Simulation summary

With BEEF-vdW, on RPBE's structures, we obtain for a (001)-oriented surface of Zr$_{12}$Si$_{8}$SeS$_{3}$ (P$\bar{1}$) (slab: large) an adsorption energy of O by BEEF-vdW of -0.39 eV.